Computed values

Q: What does r²SCAN+rVV10 give for GeOSe [P21/c] (at 300 K)?
A: The lattice thermal conductivity (a) is 0.75 W/(m K), the lattice thermal conductivity (b) is 2.6 W/(m K) and the lattice thermal conductivity (c) is 3.7 W/(m K).

Task: estimate the r2SCAN result for HfTa(PO4)3 [R3c] (T = 300 K).
Answer: lattice thermal conductivity 1.4 W/(m K), isotopically pure lattice thermal conductivity 1.4 W/(m K), lattice thermal conductivity in 100 nm grains 1.3 W/(m K), lattice thermal diffusivity 0.78 mm²/s and heat capacity weighted anharmonic linewidth percent of frequency 3.6

Q: What does r2SCAN give for Rh2(SO4)3 [R-3] (T = 600 K)?
A: The lattice thermal conductivity (a) is 1.6 W/(m K), the lattice thermal conductivity (b) is 1.6 W/(m K) and the lattice thermal conductivity (c) is 1.6 W/(m K).

Q: What does r2SCAN give for In2(CN2)3 [R-3c] (at 300 K)?
A: The lattice thermal conductivity is 7.1 W/(m K), the isotopically pure lattice thermal conductivity is 7.1 W/(m K), the lattice thermal conductivity in 100 nm grains is 4.4 W/(m K), the lattice thermal diffusivity is 3.7 mm²/s and the heat capacity weighted anharmonic linewidth percent of frequency is 2.0.

Task: estimate the r2SCAN result for KLuP2O7 [P21/c] (at 300 K).
Answer: lattice thermal conductivity (a) 0.81 W/(m K)

Task: estimate the r2SCAN result for SrCa(CO3)2 [Pmc21] (T = 300 K).
Answer: lattice thermal conductivity 1.8 W/(m K), isotopically pure lattice thermal conductivity 1.8 W/(m K), lattice thermal conductivity in 100 nm grains 1.6 W/(m K), lattice thermal diffusivity 0.81 mm²/s and heat capacity weighted anharmonic linewidth percent of frequency 3.3

Task: estimate the r2SCAN result for CsCrP2S7 [C2] (T = 300 K).
Answer: lattice thermal conductivity (a) 1.4 W/(m K), lattice thermal conductivity (b) 0.80 W/(m K) and lattice thermal conductivity (c) 0.22 W/(m K)

Task: estimate the r2SCAN result for Ba2LaRuO6 [R-3] (at 300 K).
Answer: lattice thermal conductivity 1.4 W/(m K), isotopically pure lattice thermal conductivity 1.4 W/(m K), lattice thermal conductivity in 100 nm grains 1.4 W/(m K), lattice thermal diffusivity 0.64 mm²/s, isochoric heat capacity 2.22 MJ/(m³ K) and heat capacity weighted anharmonic linewidth percent of frequency 4.2

Q: What does r2SCAN give for CaB2O4(I) (T = 300 K)?
A: The lattice thermal conductivity (a) is 3.0 W/(m K), the lattice thermal conductivity (b) is 9.9 W/(m K) and the lattice thermal conductivity (c) is 2.5 W/(m K).

Task: estimate the r2SCAN result for BaSr(CO3)2 [C2/c] (at 300 K).
Answer: lattice thermal conductivity 1.5 W/(m K), isotopically pure lattice thermal conductivity 1.6 W/(m K), lattice thermal conductivity in 100 nm grains 1.3 W/(m K), lattice thermal diffusivity 0.82 mm²/s and heat capacity weighted anharmonic linewidth percent of frequency 4.0

Task: estimate the r2SCAN result for Rb6Si2O7 [P21/c] (at 300 K).
Answer: lattice thermal conductivity (a) 0.77 W/(m K)

Task: estimate the r2SCAN result for Y2Mo4O15 [P21/c] (T = 300 K).
Answer: lattice thermal conductivity 1.4 W/(m K), isotopically pure lattice thermal conductivity 1.5 W/(m K), lattice thermal conductivity in 100 nm grains 1.2 W/(m K), lattice thermal diffusivity 0.75 mm²/s and heat capacity weighted anharmonic linewidth percent of frequency 3.1